α-cristobalite SiO2(101) surface carrying 4.9 OCH3 per nm², recoil ejection of O from the surface, one trajectory with 12.02 eV imparted along the outward normal to O lying 3.31 Å below the uppermost atom and held to the surface by 2 O-Si bonds, 1.63 nm² surface cell at 0 K | r²SCAN molecular dynamics | perpendicular kinetic energy E_⊥ of O at 4.59 fs: 10.11 eV | perpendicular kinetic energy E_⊥ of O at 9.95 fs: 6.10 eV | perpendicular kinetic energy E_⊥ of O at 17.44 fs: 2.56 eV | perpendicular kinetic energy E_⊥ of O at 26.44 fs: 1.54 eV | perpendicular kinetic energy E_⊥ of O at 39.94 fs: 0.91 eV | perpendicular kinetic energy E_⊥ of O at 56.44 fs: 0.60 eV